DFT results

Formula & Symmetry & Case & Theory & Remark & Highest-frequency Γ mode without LO–TO splitting [1/cm] \\
\hline
Ag2CdSiS3Se & Cm & - & GGA-PBEsol & without LO-TO splitting & 490 \\
Hf2ZrCN2 & P3m1 & under uniaxial strain of +3% in the [11-20] direction, other dimensions fixed & GGA-PBEsol & without LO-TO splitting & 601 \\